Computed values

## gas-phase dissociative ionization e⁻ + SnCp → Sn⁺ + Cp + 2 e⁻
B2GP-PLYP-D3(BJ)//ωB97X-D3(BJ) results
remark: not checked against measurements
thermodynamic threshold energy at 0 K: 9.59 eV

## ordered Hf0.5Zr0.5O2 (Pc), F substitutional on O paired with a Ga substitutional on Hf (F_O–Ga_Hf), polar orthorhombic phase, Hf and Zr in alternate (001) planes, charge 0, on the O site with 2 Hf at 2.04 to 2.13 Å and 1 Zr at 2.17 Å
r²SCAN results
remark: such values missed their lab check
O 1s E_B(defective) − E_B(pristine) in the initial-state picture for an atom 4.0 Å from the defect centre: 0.13 eV
O 1s E_B(defective) − E_B(pristine) in the initial-state picture for an atom 4.9 Å from the defect centre: 0.17 eV
O 1s E_B(defective) − E_B(pristine) in the initial-state picture for an atom 5.5 Å from the defect centre: -0.14 eV

## the reaction Ru(PhEt)* + O* → Ru(cyclo[C(CH2CH2)CHCHCHCHCH])* + OH* on Ru(10-15), PhEt: ethylbenzene
r²SCAN+rVV10//rev-vdW-DF2 results
remark: the same calculation in rev-vdW-DF2 missed its lab check
E_a relative to separately adsorbed reactants: 1.93 eV

## Hf0.5Zr0.5O2:(Gd,Nb) in the polar Pca2₁ phase, on 12.5% and 12.5% of cation sites respectively, stress-free, one quasi-random Hf12Zr12Gd4Nb4O64 cell
PBEsol results
remark: not checked against measurements; 4f levels left out
calculated energy band gap (counting any defect levels): 3.05 eV

## the gas-phase reaction RuOF → RuF + O
RPBE//PBE0-D3(BJ) results
remark: not checked against measurements; a ground state's spin is unsure; spin-orbit coupling is treated only roughly
reaction enthalpy at 298 K: 561.7 kJ/mol

## amorphous InGaZnO4 (cooled at 270 K/ps), O atom (neighbours Ga at 1.83 Å (which has 4 O), Ga at 1.86 Å (3 O), Zn at 1.97 Å (4 O); 3.02 Å from the defect) at an O vacancy (charge 0; the missing O was bonded to 1 In, 1 Ga and 1 Zn; nearest metals Zn at 1.3 Å, Ga at 2.0 Å, In at 2.4 Å, Ga at 3.2 Å and Ga at 3.5 Å)
HSE06 ΔSCF on r²SCAN geometries results
remark: not checked against measurements; a learned potential made the glass
O 1s core-level binding energy shift relative to the O average in the defect-free film: 0.45 eV

## amorphous InGaZnO_x (In/Ga/Zn molar ratio 2/1/2), 13 O atoms (those within 4 Å of the defect) at interstitial H (charge -1; as H on metal; nearest metals In at 1.8 Å, Zn at 1.8 Å, In at 3.0 Å, Zn at 3.1 Å and Zn at 3.2 Å)
r²SCAN results
remark: not checked against measurements; a learned potential made the glass; usually not the lowest form at this charge; without the cell's charged background, about 0.2 eV higher per unit of positive charge
average initial-state O 1s core-level binding energy shift relative to the same atoms in the defect-free structure: -0.04 eV

## bare rutile SnO2(110), etch step Cl2(g) → Cl (on 1 O) + Cl (on 1 Sn) (Cl2 breaking its Cl-Cl bond), 1.29 nm² cell
RPBE//r²SCAN+rVV10 results
remark: not checked against measurements; sensitive to the slab's thickness
initial-state adsorption energy E_ad (negative for binding): -0.04 eV
reaction energy from separated reactants to product: -0.32 eV

## [GaF(OH)(H2O)4]⁺ in aqueous solution, octahedral, singlet
ωB97M-V/SMD//B3LYP-D4 with no outer waters results
intrinsic atomic orbital partial charge on gallium: 1.38 e
IAO partial charge on coordinated F: -0.66 e
mean IAO fragment charge per aquo ligand: 0.21 e
IAO charge on the hydroxide ligand: -0.56 e
IAO partial charge of the most positively charged hydrogen atom: 0.445 e

## gaseous AlFCl2⁺, doublet, cation of: dichlorofluoroaluminium
ωB97X-D3(BJ) results
energy of zero-point vibrations: 0.149 eV

## non-crystalline In-Ga oxide of metal composition In:Ga = 1:1, O atom (bonded to 2 In and 1 Ga; to 2 In and 2 Ga without the defect; 2.64 Å from the defect) at an O vacancy (charge 0; the missing O was bonded to 4 In; nearest metals In at 1.7 Å, In at 2.1 Å, In at 2.5 Å, In at 2.6 Å and Ga at 3.8 Å)
r²SCAN results
remark: not checked against measurements; a learned potential made the glass; includes a lasting rearrangement of the glass; with the core hole its sign may differ
initial-state O 1s core-level shift (CLS) from the mean O binding energy in the defect-free film: 0.06 eV
O 1s binding energy shift without final-state effects, relative to the same atom in the absence of the defect: 0.13 eV

## Mo(110), with half a layer of O in threefold hollows (2×1), Cl atom (bonded to Mo; Cl-Mo 2.23 Å; one of 2 alike) of intact adsorbed MoCl5, coverage 0.89 per nm²
PBEsol ΔSCF on r²SCAN+rVV10 geometries results
remark: its lab check passed, but had no case like this; partly dissociated, with a bond stretched by over 18%; at best metastable, as a reacted form is lower
BE(Cl 2p3/2) relative to the Fermi edge with single-line experimental calibration: 198.39 eV